{"formula": "Ti-Ta-Mo compound Ti2TaMo6", "sg": "#12", "case": "(010) facet, 6.6 Å film", "xc": "optB88-vdW", "remark": "doubtful: it includes the strain energy of another functional's geometry", "surface energy [J/m2]": 2.89}
{"formula": "Ti3Sn", "sg": "I4/mmm", "case": "(100) surface, 8.0 Å film", "xc": "optPBE-vdW", "remark": "doubtful: it includes the strain energy of another functional's geometry", "surface energy [J/m2]": 1.65}
{"formula": "scandium nickel gallium germanide Sc3NiGa3Ge2", "sg": "#189", "case": "(10-10) facet, 5.7 Å film", "xc": "DFT-HSE06", "remark": "doubtful: it includes the strain energy of another functional's geometry", "surface energy [J/m2]": 1.14}
{"formula": "Nb-V-Al compound Nb2V3Al", "sg": "#194", "case": "(10-10) facet, 12.7 Å film", "xc": "r²SCAN+rVV10", "surface energy [J/m2]": 2.87}